First-principles data

Crystal & Space group & Case & Method & Remark & Result \\
\hline
Cl substituting for Mo at the metastable form of the coincidence interface of tetragonal MoSi2(110) with O-terminated α-quartz SiO2(0001) & - & one solute atom per 1.59 nm², matched at 9:7 surface cells, rotated by 19°, SiO2 strained by 4.4% and 4% & r²SCAN & not checked against measurements; an idealized interface, with no sites tried inside the SiO2; the partner has distorted; the clean interface may be only metastable; a lower, rearranged form isn't counted; the host has moments that may be an artifact; the solute relaxes over 1 Å off that site & segregation energy at the most stable site, relative to a substitutional site in bulk MoSi$_2$ (negative = favorable segregation) -7.00 eV \\
ZrCuSi & Pnma, #62 & r2SCAN-optimized geometry with lattice parameters b < a < c & HSE & - & Sharvin conductance per unit area through the (111) plane 0.362 ×10¹⁵ S/m² \\
Ge(110) surface with H termination & - & reaction SiCl4(g) + H* → SiCl3* + HCl(g) (exchange with a surface group; the two bonds swap partners) at a surface Ge atom, surface supercell of 1.36 nm² & r2SCAN+rVV10 & not checked against measurements & binding energy before reaction (negative if bound) -0.29 eV; net reaction energy including product desorption, from separated reactants to separated products 0.57 eV \\
elementary step Al(CH$_2$CHCH$_2$)(N(CH$_3$)$_2$)* → Al(CH$_2$CHCH$_2$)* + N(CH$_3$)$_2$* over the Al/Co-terminated CoAl(110) slab & - & - & r2SCAN+rVV10//rev-vdW-DF2 & the same calculation in rev-vdW-DF2 missed its lab check; the slab's lower magnetic state isn't used & E$_a$ from the adsorbed reactant 0.94 eV \\